Computed values

| Crystal | Symmetry | Case | Method | Remark | Result |
|---|---|---|---|---|---|
| ordered In0.25Al0.75P | P-43m | Ru_In, chemically ordered alloy | DD-RSH-CAM | - | highest stable charge 1 e; lowest stable charge -2 e |
| product complex of the gas-phase ligand exchange SiH3N(CH3)2 + In(CH3)3 → SiH2(CH3)(N(CH3)2) + InH(CH3)2 | - | S = 0 | PW6B95-D3(BJ)//ωB97X-D3(BJ) | not checked against measurements | enthalpy at 298 K relative to the separated reactants -88.8 kJ/mol |
| V_O with added Cl near the a-HfO2/a-SiO2 interface | - | 2.7 Å into the a-HfO2 from interface 1 | HISS | one site in one model; includes a wider rearrangement of the stack; a lower structure may be missing; not checked against measurements | binding energy (positive if bound) relative to a free Cl atom (charge +2 before and after) -0.42 eV; binding energy (positive if bound) relative to a free Cl atom (Fermi level at the VBM of amorphous HfO2) 1.09 eV; binding energy (positive if bound) relative to a free Cl atom (Fermi level at mid-gap of amorphous HfO2) 1.82 eV |
| the product complex of the gas-phase abstraction Sc(Me-amd)3 + OH → Sc(CH3NC(CH3)NCH2)(Me-amd)2 + H2O | - | doublet; Me-amd: N,N'-dimethylacetamidinate | ωB97M-V//ωB97X-D3(BJ) | not checked against measurements | enthalpy at 298 K relative to the separated reactants -172.6 kJ/mol |
| β-Si3N4(10-10), initially bare, with 2 N replaced by 3 O at 3.0 per nm² | - | recoil ejection of SiO from the surface, kick along the outward surface normal applied to SiO as a unit, bridging ligands included, 1 Si-N, 2 Si-O and 1 O-Si surface bonds, Si 1.04 Å beneath the topmost atom, 1.32 nm² supercell, T = 0 K | PBEsol on r2SCAN geometries | not checked against measurements | frozen-atom removal energy (to take neutral SiO far away with every atom frozen) 15.09 eV |
| nickel silicide NiSi2 | Fm-3m | N_i diffusion, at the top of the highest barrier on the 3D diffusion pathway, 2 Si and 2 Ni neighboring N | r2SCAN | - | shortest N-Si distance 1.65 Å; shortest N-Ni distance 2.09 Å; distance of N from the nearest ideal Si site 1.37 Å; length of N's hop 0.76 Å |
| α-Al2O3 | - | C_Al–Zn_Al center, charge -1, spin 1/2, about C1 symmetry, nucleus: O with 1 C at 1.40 Å and 3 Al at 1.97 to 2.12 Å, 1.4 Å from the atom with the most spin | HSE06 | - | net p spin on the atom (in its PAW sphere) 0.036 electrons |
| amorphous hydrogenated silicon with 10 at.% hydrogen content (simulated as H12Si108) | - | reaction Si-Si + CH3OH → Si-OCH3 + H-Si of one molecule with one Si-Si bond, at one 2.45 Å bond picked for a low transition state, with the attacked Si bonded to 1 H and 3 Si, and the leaving Si to 4 Si at angles of 109°, 119° and 122° to the bond | r2SCAN+rVV10 | a learned potential made the glass; some cells of the glass have a lower form | zero-point correction to the energy of the molecule beside the bond before it reacts (relative to the free gas and the empty glass) 0.03 eV; zero-point correction to the transition-state energy (relative to the free gas and the empty glass) -0.07 eV |
| pristine Cu(111) | - | one impact of a neutral 35 eV Ar atom, normally incident on a substrate at 0 K, aimed 0.1 Å off the center of the widest hollow among the outermost atoms, along a line 1.36 and 1.47 Å from two top-layer copper atoms, depths from the outermost substrate atom, negative on the vacuum side | r2SCAN molecular dynamics | one trajectory, not a mean | gain in potential energy (at 280.1 fs) 12.92 eV; gain in potential energy (at 531.2 fs) 8.01 eV |
| Ga2O3 | C2/m | cleavage through a sheet of interstitial H in the (100) plane, β-gallia-type structure, axes b < c < a, β = 104°, 11.29 H per nm² or 2 per primitive cell of the plane, neutral cell, cut between atomic planes 1.83 Å apart, with O outermost on both sides | PBEsol on rescaled r2SCAN geometries | not checked against measurements; the guests' form in the crystal is probably only metastable | change in the rigid work of separation per H atom (from the pure crystal's) -0.32 eV; peak traction (in rigid separation, estimated at r2SCAN's peak opening) 9.63 GPa; relative change in the peak traction (from the pure crystal's, estimated at r2SCAN's peak opening) -37.6 % |
| amorphous indium gallium zinc oxide with an atomic ratio of In:Ga:Zn = 1:1:2 | - | Ga atom (neighbours O at 1.83, 1.86 and 1.88 Å; H at 1.61 Å; nearest metal Ga at 3.05 Å; 1.61 Å from the defect) at an O vacancy holding two H (charge 0; as two H on metals; the missing O was bonded to 1 Ga and 2 Zn; nearest metals Ga at 1.9 Å, Zn at 1.9 Å, Zn at 2.1 Å, Zn at 3.1 Å and Ga at 3.3 Å) | HSE06 on r2SCAN geometries | such values missed their lab check; a learned potential made the glass | quadrupole coupling C_Q of ⁷¹Ga -19.2 MHz; field-gradient asymmetry η 0.53 |
| alpha-quartz SiO2 | P3221 | Ga_Si–Li_i center, charge 0, atom: Li with 4 O at 1.91 to 2.00 Å and 1 Si at 2.61 Å, part of the defect | PBEsol ΔSCF on r2SCAN geometries | such values missed their lab check, which had only other elements | core-level Li 1s binding-energy shift (relative to interstitial Li at charge +1) -1.57 eV |
| c-BN | - | Si_B–V_B center, charge +1, spin 3/2, about Cs symmetry, nucleus: B with 4 N at 1.53 to 1.58 Å, 3.1 Å from the atom with the most spin, mean of 4 alike | PBEsol on HSE06 geometries | - | isotropic ¹¹B hyperfine coupling a -4.82 MHz; axial ¹¹B hyperfine coupling b (A∥ = a + 2b) 0.93 MHz; quadrupole coupling eQVzz/h of ¹¹B 0.29 MHz; net spin on the atom (in its Voronoi cell) 0.001 electrons |
| clean palladium (111) surface | - | ordered monolayer of the thiol C10H5F17S (R-SH → RS* + ½ H2, R = 1H,1H,2H,2H-perfluorodecyl), 3.05 molecules/nm², 1 per cell | r2SCAN+rVV10 on rev-vdW-DF2 geometries | not checked against measurements; r2SCAN+rVV10's magnetism here may be an artefact | reaction energy per molecule (from the uncoated surface and the gas, negative if favourable) -2.67 eV; work function of the uncoated surface 5.34 eV |
| borosilicate glass with four B to 15 Si (modelled as Si30B8O72) | - | one He atom, at one cell's lowest site, centred 3.28 Å from the nearest atom of the undisturbed glass, closest contact He to O 3.28 Å | PBE0-D3(BJ) on r2SCAN+rVV10 geometries | not checked against measurements; the glass is a bond-switching model | solution energy (from the free gas, negative if bound) -0.05 eV |
| amorphous-phase TiO2 | - | reaction Ti-O + CH3OH → Ti-OCH3 + H-O of one molecule with one Ti-O bond, one bond chosen as representative, 1.95 Å long, coordination 6 O at the attacked Ti and 3 Ti at the leaving O, angles to the bond at that O 107° and 135° | r2SCAN on r2SCAN+rVV10 geometries | barely checked against measurements; a learned potential made the glass; other bonds change too; probably about 0.2 eV too low, to judge by coupled cluster on molecules; the search is unsure in glasses with a metal; the attacked bond doesn't fully break; a higher saddle may lie on the way | transition-state energy (relative to the free gas and the empty glass) 4.28 eV |
| Ru2Al3 | I4/mmm | interstitial S, under 1 bar each of H2S and H2, if no compound forms | r2SCAN | not checked against measurements | log10 of the solubility in S atoms per host atom (100 °C) -36.5; log10 of the solubility in S atoms per host atom (400 °C) -21.8; log10 of the solubility in S atoms per host atom (800 °C) -14.8 |
| bond scission of adsorbed Al(CH3)2Cl2 that gives Al(CH3)Cl2* and CH3* on the Al-terminated (100) surface of NiAl | - | - | r2SCAN+rVV10//rev-vdW-DF2 | this method puts whole depositions too far uphill | reaction energy (each species adsorbed separately) -1.01 eV |
| polar Pca2₁ phase of HfO2 with 6.25 cat.% Sr and compensating vacancies on 3.12% of O sites | - | εxx = εyy = +2% referred to the polar phase's (111) plane, this phase's own lowest-energy orientation, one SQS realization, Hf30Sr2O62 | PBEsol | not checked against measurements; the polar phase is strongly distorted; the best-oriented polar phase is strongly distorted | energy relative to the polar Pca21 film 0.0 meV per formula unit |
| aqueous conversion of [Sr(C4H5O6)(H2O)7]⁺ (dodecahedral, singlet, ligand bound by 1 carboxyl O, protonated at alcohol O ×2 and carboxyl O) to [Sr(C4H5O6)(H2O)5]⁺ (dodecahedral, singlet, ligand bound by 2 alcohol OH and 1 carboxyl O, protonated at carboxyl O and coordinated alcohol O ×2) | - | balanced by liquid water; ligand, in any protonation state: L-tartrate | LC-ωPBE-D3(BJ)/SMD//B3LYP-D4 with no outer waters | not checked against measurements | standard Gibbs energy change at 25 °C -1.6 kJ/mol |
| MoO2I adsorbed on Mo/Si-terminated tetragonal MoSi2(110) | - | - | optB88-vdW//rev-vdW-DF2 | the same calculation in rev-vdW-DF2 missed its lab check | adsorption energy (negative if bound) -4.87 eV; formation energy (against Mo(s), HI(g), H2O(g) and H2(g)) -3.43 eV |
| reaction Ir(MeCp)(cod)* → Ir(cod)* + (MeCp)* on Ir(211) precovered with 5.5 H per nm² | - | 1.82 nm² cell, cod: 1,5-cyclooctadiene | rev-vdW-DF2 | this method missed its lab check on clean surfaces' barriers; any barrier to entering the layer is left out | energy of the transition state relative to the gas-phase reactant -3.09 eV |
| amorphous indium gallium zinc oxide with an atomic ratio of In:Ga:Zn = 3:2:1 | - | Ga atom (bonded to 4 O; to 5 O without the defect; 2.39 Å from the defect) at an O vacancy (charge 0; the missing O was bonded to 3 In and 1 Ga; nearest metals In at 1.9 Å, In at 2.1 Å, In at 2.4 Å, Ga at 2.4 Å and Ga at 3.7 Å) | LAK on r2SCAN geometries | such values missed their lab check; a learned potential made the glass; it may ionize in a larger cell | quadrupole coupling C_Q of ⁷¹Ga 20.9 MHz |
| polar orthorhombic (Pca21) HfO2 with Gd on 6.25% of the cation sites and compensating vacancies on 1.56% of the O sites | - | (001) film at -1% biaxial strain, one quasi-random Hf30Gd2O63 cell, uniform polarization reversal with oxygen crossing the cation planes, through Pbcm | PBEsol | not checked against measurements | switching barrier 158.4 meV per formula unit; energy of the reversed state relative to the start, with the dopants left in place 3.1 meV per formula unit; spontaneous polarization (half the charge switched along c) 66.6 μC/cm² |